optB86b-vdW on r²SCAN geometries run on hafnium nitride (Fm3̄m), Bi_Hf, rich limits set by the pure elements or spontaneous vacancies, ignoring other compounds (remark: not checked against measurements) finished: solution energy (Hf-rich, Bi from bulk Bi) = 7.32 eV, solution energy (N-rich, Bi from bulk Bi) = 5.66 eV